Simulation summary

## OH-terminated m-HfO<sub>2</sub>(-111) (terminal OH: 2.3 nm⁻², bridging OH: 2.3 nm⁻²), surface Hf atom (bonded to 6 O, and to N of the adsorbate; 1.5 Å below the adsorbate-free surface's top heavy atom) beside the adsorbed product of the step O-H* + O-Hf(C5H5)(NMe2)2* → (O)2Hf(C5H5)(NMe2)* + HNMe2 (earlier: HfCp(NMe2)3 binds at O-H and loses NMe2 as HNMe2), coverage 0.76 per nm²
PBEsol ΔSCF on r2SCAN+rVV10 geometries results
remark: its lab check passed, but had no case like this; the product may have lower forms; less sure for a transition metal in a compound
hafnium 4f7/2 core-electron binding energy shift (ΔCEBE) from the same level in the substrate: -0.07 eV